DFT results

HSE06 on r2SCAN geometries run on non-crystalline InGaZnO4 formed by cooling at 270 kelvin per picosecond, Zn atom (bonded to 4 O; 1.85 Å from the defect) at an O vacancy (charge +2; the missing O was bonded to 1 In and 2 Zn; nearest metals Zn at 1.9 Å, Zn at 2.3 Å, In at 2.4 Å, Zn at 3.3 Å and In at 3.3 Å) (remark: such values missed their lab check; a learned potential made the glass) finished: ⁶⁷Zn NQCC (C_Q) = 34.5 MHz